Simulation summary

formula, space group, method, misfit strain for the best symmetry-preserving match to AlN(0001) [%], smallest commensurate supercell area on AlN(0001) with strain ≤ 2% [Å²], ε_misfit for the best simple lattice match to AlN(0001) without symmetry breaking [%], misfit strain for the best simple lattice match to AlN(0001) [%]
ordered Hf0.75Ti1.25C, R3m, r2SCAN meta-GGA, 1.0, 33, 1.0, 1.0